First-principles data

Ba3SrPd (#221) | DFT-r2SCAN | cell volume per atom 52.5 Å³/atom
SmAgPb (#186) | DFT-r2SCAN | ε2^inter(3 eV) 16 | ε2^inter(5 eV) 7.6
Mg12AgIn3 (#123) | DFT-r2SCAN (remark: metallic, and in good metals electrons carry most of the heat) | K/μ 2.00 | compressional wave velocity 4.64 km s⁻¹ | sound velocity vT (shear mode) 2.54 km s⁻¹ | average elastic wave velocity vm 2.84 km s⁻¹ | characteristic Debye temperature Θ 303 K | amorphous limit of the lattice thermal conductivity 0.70 W/(m·K)
K4Na2TeO6 (#14) | DFT-r2SCAN | mean Bader charge on potassium atoms 0.82 e | mean Bader charge on sodium atoms 0.86 e | mean Bader charge on tellurium atoms 3.27 e | mean Bader charge on oxygen atoms -1.38 e
La8IrAl2 (#12) | DFT-r2SCAN | 5d-projected local density of states at the Fermi level per eV per lanthanum atom 0.90 | 4f-projected local density of states at the Fermi level per eV per lanthanum atom 0.11 | 5d-projected local density of states at the Fermi level per eV per iridium atom 0.31 | 3p-projected local density of states at the Fermi level per eV per aluminum atom 0.21
C8H22CeCl3O3 (#2) | r²SCAN+rVV10 | second-order elastic constant C44 2.5 GPa | second-order elastic constant C55 4.6 GPa | second-order elastic constant C66 7.2 GPa | second-order elastic constant C14 0.2 GPa | second-order elastic constant C15 -1.5 GPa | second-order elastic constant C16 -1.4 GPa
CuTh2(PO4)3 (C2/c) | DFT-r2SCAN | hole effective mass along [001] 1.6 m₀ | hole eff. mass (b direction) 46 m₀
Tl3Y2AcSe6 (#12) | r²SCAN+rVV10 | EFG Vzz (Y) 0.76 ×10²¹ V/m² | EFG asymmetry (Y) 0.53 | EFG Vzz (Ac) 12.1 ×10²¹ V/m² | EFG asymmetry (Ac) 0.31